Calculated properties

Formula & System & Theory & Remark & Relative energy of the final state (zero = neutral passivated site alone + H$_{2}$O gas) [eV] \\
\hline
an As dangling bond (backed by one As, one Ga and one In) near the interface of Al2O3 on As-terminated In0.5Ga0.5As(001) & 1.4 Å into the In0.5Ga0.5As from interface 2, the lower As-terminated (001) face of In0.5Ga0.5As against Al2O3, total charge 0, reaction: As-H + H2O → As-OH + H2 & HISS & one path at one site in one model; an end point may not be fully relaxed; may include a change elsewhere in the stack; not checked against measurements & 0.84 \\